DFT results

the Ca<sub>2</sub>PdCuAl<sub>4</sub> (010) surface (space group Amm2, No. 38) (6.2 Å slab) was studied in MACE-MPA-0 (machine-learned potential), where its surface formation energy equals 1.0 J/m^2. The (100) surface of BaCuBiAs (space group P4/nmm) (8.7 Å film) was studied in SevenNet-0 (machine-learned potential), where its surface formation energy equals 0.3 J/m^2.